First-principles data

CaYCuTeSe2 [Cmcm], Se vacancy | hybrid DFT (HSE06) (remark: further charges may be stable) | transition level above valence band (+2/+1): 0.56 eV | transition level below conduction band (+2/+1): 0.91 eV | transition level above valence band (+1/0): 0.70 eV | transition level below conduction band (+1/0): 0.77 eV
Zn3WN4 [Pmn21], (010) surface, ending in Zn2N2 over ZnWN | DFT (r2SCAN) | filled surface states above valence top: 0.17 eV | tensile surface stress averaged over directions: -1.2 N/m
La3Ni2P2N3 [I4/mmm], (103) face, terminated by half a plane of La over La and Ni | DFT (r2SCAN) | surface energy: 1.59 J/m²
Ba2VO4 [I4/mmm], (001) face, terminated by BaO over VO2, from the bulk band edges | hybrid DFT (HSE06) | ionization potential: 2.87 eV
zinc-blende CdTe [F-43m], As on Te's site next to P on Te's site | hybrid DFT (HSE06) (remark: a lower state of As_Te–P_Te(+1) may be missing) | transition level above valence band (+2/+1): 0.21 eV | transition level below conduction band (+2/+1): 1.30 eV | transition level above valence band (+1/-2): 0.54 eV | transition level below conduction band (+1/-2): 0.97 eV
tetragonal tin monoxide, Pt interstitial migration, charge state 0 | DFT (r2SCAN) | migration barrier (within the (0 0 1) plane): 0.53 eV | upper bound on the migration barrier (in all three dimensions): 2.59 eV
BaZn2(PO4)2 [P2_1/c], antisite Zn on the Ba sublattice (ZnBa) | r2SCAN with HSE06 band edges | zero phonon line (hole capture at charge -2): 4.58 eV | relaxation energy (hole capture at charge -2): 1.86 eV | emission peak if radiative (hole capture at charge -2): 2.72 eV | emission width at 300 K (hole capture at charge -2): 0.80 eV
magnesium indium sulfide [P-1] | r2SCAN+rVV10 | exfoliation energy: 16.0 meV/Å² | exfoliation energy: 30 meV/atom | layer ionisation energy: 6.79 eV | layer electron affinity: 4.36 eV